Crystal; Symmetry; Functional; ε(0); lab value
SrCdTaN3; Cc; hybrid DFT (HSE06); 12; -
Sn2B3N3F4; P1; hybrid DFT (HSE06); 11; -
α-AlF3; R-3c; DFT (r2SCAN); 5; static permittivity = 6
SnGeSe2; P213; r2SCANh; 20; -